formula	symmetry	case	functional	remark	result
ScInZr2N4	R3m, rhombohedral	neutral vacancy on the zirconium sublattice (V_Zr) (site 2 of 2), 32 atoms per supercell	r2SCAN+rVV10	-	density of states within about 0.4 eV of the Fermi level 0.122 states/eV per atom
A15 Mo3Ir	-	-	rSCAN	-	density of states within about 0.4 eV of the Fermi level 1.084 states/eV per atom
NiCo2S4	I41/amd	Pd substituting for Co, 1 in 8	DFT-PBE	-	density of states within about 0.4 eV of the Fermi level 0.516 states/eV per atom
Si2CGe	P3m1, trigonal	phosphorus dopant on a germanium site (P_Ge), substitution level 1/9	DFT-PBEsol	-	density of states within about 0.4 eV of the Fermi level 0.246 states/eV per atom
TaNbMoP3	R3, rhombohedral	arsenic dopant on a phosphorus site (As_P), substitution level 1/12	DFT-PBEsol	-	density of states within about 0.4 eV of the Fermi level 0.378 states/eV per atom
W3MoSi8	P2/m, monoclinic	neutral vacancy on the tungsten sublattice (V_W) (site 1 of 2), 24 atoms per supercell	DFT-PBE	-	density of states within about 0.4 eV of the Fermi level 0.127 states/eV per atom
NbS2	-	sheet	DFT-r2SCAN	-	density of states within about 0.4 eV of the Fermi level 0.521 states/eV per atom
InGa2As2Bi	P3m1	Sn substituting for Bi, 1 in 4	DFT (LDA)	doubtful	density of states within about 0.4 eV of the Fermi level 0.177 states/eV per atom
Nb2Cr2CN	P4mm, tetragonal	-	DFT-PBE	-	density of states within about 0.4 eV of the Fermi level 0.472 states/eV per atom
Hf3TiC2N2	R3m	Zr substituting for Hf (site 1 of 3), 8.33% Zr	DFT-r2SCAN	-	density of states within about 0.4 eV of the Fermi level 0.260 states/eV per atom
rock-salt LaTe	Fm-3m, cubic	-	AM05	-	density of states within about 0.4 eV of the Fermi level 0.678 states/eV per atom
MnSb2Se4	P-1, triclinic	-	rVV10	not the ground state	density of states within about 0.4 eV of the Fermi level 0.133 states/eV per atom; largest spin moment on one atom 4.195 μB
ZrHO	F-43m	-	DFT-PBE	doubtful	density of states within about 0.4 eV of the Fermi level 0.699 states/eV per atom
TaWMo5P7	P3m1, trigonal	neutral vacancy on the molybdenum sublattice (V_Mo) (site 3 of 5), 42 atoms per supercell	DFT-PBE	-	density of states within about 0.4 eV of the Fermi level 0.414 states/eV per atom
Zr4Al2CS	P-3m1, trigonal	phosphorus dopant on a carbon site (P_C), substitution level 1/4	DFT-PBEsol	-	density of states within about 0.4 eV of the Fermi level 0.461 states/eV per atom
Ti2HfCN2	P-3m1, trigonal	neutral vacancy on the carbon sublattice (V_C), 24 atoms per supercell	DFT-PBEsol	-	density of states within about 0.4 eV of the Fermi level 0.339 states/eV per atom
HfZr2Ti2N5	R3m	-	r2SCAN+rVV10	-	density of states within about 0.4 eV of the Fermi level 0.355 states/eV per atom
fluorite-type LuH2	Fm-3m	neutral C interstitial, 24-atom cell	DFT (LDA)	-	density of states within about 0.4 eV of the Fermi level 0.132 states/eV per atom
Hf4C3N	Pm-3m, cubic	-	DFT-r2SCAN	-	density of states within about 0.4 eV of the Fermi level 0.160 states/eV per atom; shear modulus (Hill average) 205.6 GPa; Young's modulus (Hill average) 486.9 GPa; energy of mixing from HfN and HfC in the Fm-3m structure -65.92 meV/atom; Poisson's ratio (Hill average) 0.184; longitudinal speed of sound in a polycrystal 6.406 km/s
Pt2CuAl	P4/mmm, tetragonal	-	WC	-	density of states within about 0.4 eV of the Fermi level 0.217 states/eV per atom
bcc Ba	-	-	DFT-r2SCAN	-	density of states within about 0.4 eV of the Fermi level 1.305 states/eV per atom
Ti5CoIn2N2	I4/mmm, tetragonal	-	DFT-PBEsol	not the ground state	density of states within about 0.4 eV of the Fermi level 0.976 states/eV per atom; spin polarisation near the Fermi level -8.57 %; highest zone-centre vibration of the computed cell 598.8 cm⁻¹; largest spin moment on one atom 0.587 μB
Re4As6S3	R3m	V substituting for Re (next to 3 As, 3 Re and 3 S), 1 in 8	DFT-PBE	-	density of states within about 0.4 eV of the Fermi level 0.282 states/eV per atom
Ti8CN3	Cmmm, orthorhombic	-	DFT-r2SCAN	-	density of states within about 0.4 eV of the Fermi level 0.476 states/eV per atom
TaOs2Al	Fm-3m, cubic	gallium dopant on an aluminum site (Ga_Al), substitution level 1/8	WC	-	density of states within about 0.4 eV of the Fermi level 0.072 states/eV per atom
Ti2InN MAX phase	-	-	PBE+rVV10L	-	density of states within about 0.4 eV of the Fermi level 0.522 states/eV per atom
L12 YPt3	Pm-3m	-	DFT (LDA)	-	density of states within about 0.4 eV of the Fermi level 0.606 states/eV per atom
MnP-type IrSi	Pnma	-	PBE+rVV10L	-	density of states within about 0.4 eV of the Fermi level 0.387 states/eV per atom
Ti	Cmmm, orthorhombic	hafnium at a substitutional site (Hf_Ti) (14-fold site), biaxial ε∥ = +3% on (10-10), 4.17% Hf	DFT-PBE	-	density of states within about 0.4 eV of the Fermi level 1.205 states/eV per atom
TaMoN2	P-3m1, trigonal	oxygen dopant on a nitrogen site (O_N), substitution level 1/18	DFT (LDA)	-	density of states within about 0.4 eV of the Fermi level 0.395 states/eV per atom
CSi5	P3m1, trigonal	neutral vacancy on the silicon sublattice (V_Si) (site 5 of 5), 24 atoms per supercell	GFN1-xTB (tight binding)	-	density of states within about 0.4 eV of the Fermi level 0.342 states/eV per atom
TiMoS2Se2	P-6m2, hexagonal	nitrogen dopant on a sulfur site (N_S), substitution level 1/8	optB88-vdW	-	density of states within about 0.4 eV of the Fermi level 0.219 states/eV per atom